Calculations on ScF3 (Pm-3m) with DFT-r2SCAN yield a net magnetization of 0.0 μB per atom.
With r²SCAN+rVV10, we obtain for CaBiO2Br (P21/m) a net magnetization of 0.0 μB per atom.
Calculations on Zr5Os (Pmmn) with r²SCAN+rVV10 yield a net magnetization of 0.0 μB per atom.
Calculations on ScAlN2 (No. 160) with r²SCAN+rVV10 yield a net magnetization of 0.0 μB per atom.
Calculations on RbBa2YS4 (R-3m) with DFT-r2SCAN yield a net magnetization of 0.0 μB per atom.
With DFT-PBEsol, we obtain for ScBeSi2 (No. 139) a net magnetization of 0.0 μB per atom.
Calculations on RbPd2Bi2 (No. 139) with DFT-r2SCAN yield a net magnetization of 0.0 μB per atom.
Calculations on scheelite-type calcium selenate with r²SCAN+rVV10 yield a net magnetization of 0.0 μB per atom.